tetragonal TiNiAl2 (110) [P4/mmm, No. 123], 10.0 Å thick film | DFT (LDA) | work function φ 4.59 eV
trigonal HfZrCN (11-20) [P3m1, No. 156], 6.4 Å thick film | r²SCAN+SOC | work function φ 3.47 eV